Formula & Space group & System & Theory & Remark & Result & measured \\
\hline
cubic ordered InSb0.25P0.75 & P-43m, cubic & neutral P_{Sb}, 32-site supercell & PBEsol & - & average displacement of first-nearest-neighbor atoms away from the defect site -0.186 Å; largest displacement of a host atom 0.186 Å & - \\
cubic silver oxide & - & (111)-oriented surface, film thickness 11.1 Å & HSE06 & - & electron affinity (EA) 4.30 eV & - \\
sinoite (disilicon dinitride oxide) & - & Cl_{O}, sublattice concentration 1/6 & LDA & doubtful: it includes the strain energy of another functional's geometry & energy of substitution 6.51 eV & - \\
rhombohedral hafnium nitride chloride & R-3m, rhombohedral & neutral V_{Hf}, 24-site supercell & PBE+D3(BJ) & - & average displacement of first-nearest-neighbor atoms away from the defect site 0.124 Å; largest displacement of a host atom 0.149 Å & - \\
monoclinic NbW & P2_1/m, monoclinic & - & PBE & - & V/N 16.9 Å³ per atom & - \\
zinc-blende hafnium carbide & - & - & PET-MAD-S 1.6 (machine-learned potential) & - & B_0 148 GPa & HfC (B1 NaCl, Fm-3m): bulk modulus 242 GPa (298 K) \\
rhombohedral AuCd & R-3m, rhombohedral & (11-20)-oriented surface, film thickness 6.0 Å & PBEsol & - & DOS within ~0.2 eV of E_F 0.378 states/eV per atom & - \\
α-MoSi2 & I4/mmm & neutral C interstitial, 27-atom cell & PBEsol & - & largest displacement of a host atom 0.257 Å & - \\
tetragonal CrTiCN & P4/mmm, tetragonal & - & LDA & not the ground state & V/N 8.8 Å³ per atom & - \\
orthorhombic silica & Pna2_1, orthorhombic & (100)-oriented surface, film thickness 12.7 Å & PBE+D3(BJ) & doubtful: it includes the strain energy of another functional's geometry & surface energy σ 2.09 J m⁻² & SiO2 (amorphous, fused silica): mean surface energy 0.3 J/m² (approximate, solid-vapour) \\
trigonal tellurium & - & Sb_{Te}, doped with 5.56% antimony & PBE+D3(BJ) & - & lattice parameter a 4.366 Å; unit-cell parameter c 5.806 Å; doped-site bond distance d_avg, averaged over the 2 nearest neighbours 2.931 Å; volume change per atom -0.365 % & - \\
platinum diselenide & - & I_{Se} in a sheet, sublattice concentration 1/24 & PBE & doubtful & work function φ 4.45 eV & - \\
monoclinic ordered MoS0.5Se1.5 & P2_1/m, monoclinic & freestanding sheet, thickness 1 layer & optB86b-vdW & doubtful & electron affinity (EA) 3.87 eV & - \\
tetragonal TiNiCu & I4mm, tetragonal & (110)-oriented surface, film thickness 4.3 Å & LDA & - & calculated E_gap 0.00 eV & - \\
tetragonal ordered AuBr0.5Cl0.5 & I-4m2, tetragonal & - & PBE+D3(BJ) & - & B_0 19 GPa & - \\
rock-salt yttrium nitride & Fm-3m, cubic & (001)-oriented surface, film thickness 9.7 Å & RPBE & doubtful: it includes the strain energy of another functional's geometry & surface energy σ 0.80 J m⁻² & - \\